| formula | space group | case | theory | volume [Å³/atom] |
|---|---|---|---|---|
| Nb-W-Pt-Cu compound NbWPtCu | Pmm2, no. 25 | - | MACE-MPA-0 (machine-learned potential) | 15.2 |
| Si3GeSn2 | P3m1, no. 156 | -3% equibiaxial strain in (0001) | GFN1-xTB (tight binding) | 24.7 |